At the PBEsol level, the V_Cu (q = 0) defect in TlCuZrN2 [P-4m2] (40-atom cell, from the pure elements) shows a formation energy of 0.04 eV.
According to PBE, a (110) slab of B1 ZrN (4.8 Å film) (remark: doubtful: it includes the strain energy of another functional's geometry) has a surface energy of 2.72 J/m².
At the PBEsol level, the Al_Cd defect in CdS [I4/mmm] (under +3% of biaxial strain in the (001) plane, 1 in 16) shows a lattice constant a of 3.937 Å, a lattice constant c of 5.254 Å, a mean distance from the doped site to its 6 nearest neighbours of 2.507 Å and a change in volume per atom of -0.690 %.
According to WC, a (11-20) slab of PbMgSe2 [R-3m] (4.1 Å film) (remark: doubtful: it includes the strain energy of another functional's geometry) has a surface energy of 0.39 J/m².